Simulation summary

compound  symmetry  case  theory  result
Ga5PAs2Sb2  Imm2  -  PBE  cell parameter a 4.168 Å; b lattice parameter 20.88 Å; c 5.854 Å
hexagonal tungsten silicide  -  antimony substitutional on silicon, doped with 16.7% antimony  PBE  cell parameter a 4.761 Å; c 6.827 Å; average distance from the dopant site to its 10 nearest neighbors 2.760 Å; relative variation of the volume per atom 9.517 %
PtSeTe  P3m1  -  PBE+D3(BJ)  cell parameter a 3.922 Å; c 4.912 Å
Y2Sc5InN8  C222, orthorhombic  -  r²SCAN  cell parameter a 6.570 Å; b lattice parameter 9.239 Å; c 6.572 Å